Computed values

YFe2GeSi (I4mm) by HISS (remark: doubtful: it relaxed to a cell whose proportions differ from the given one's by over 8%) → lowest optical phonon frequency at Γ (imaginary shown as negative) -148.6 cm⁻¹
Sr2Au2MgO2Se2 (I4/mmm) by DFT-PBEsol → bulk elastic modulus 81 GPa
Au₄Ag₂ZnCd (I4/mmm, tetragonal) by DFT-HSE06 → lowest optical phonon frequency at Γ (imaginary shown as negative) 54.74 cm⁻¹
ScSiSe3 (R-3) by DFT (LDA) → average volume per atom 23 Å^3/atom